Mn at the Σ3 (112)[1-10] symmetric tilt grain boundary in fcc Rh, one solute atom per 0.71 nm²
functional: DFT-PBEsol
remark: the same calculation in r2SCAN missed its lab check
minimum segregation energy over all sites, relative to a substitutional site in bulk Rh (negative if bound): -0.02 eV